Computed values

With DSH, we obtain for trigonal Na2TeF6 (space group P312, #149) a calculated band gap of 7.70 eV.
Calculations on rhombohedral CdBi2S4 (space group R-3m, #166) with PET-MAD-S 1.6+D3(BJ) (machine-learned potential) yield an elastic constant C44 of 19.47 GPa and a Poisson's ratio (Hill average) of 0.270.
With B1WC, we obtain for monoclinic Ba2LaNbO6 (space group C2/m, #12) (+3% uniaxial strain along [010], other dimensions held) a calculated band gap of 4.44 eV.
With HSE06+D3, we obtain for orthorhombic YSeCl (space group Pmmn, #59) (remark: doubtful) a hole mass (harmonic mean over directions) of 0.688 m_e.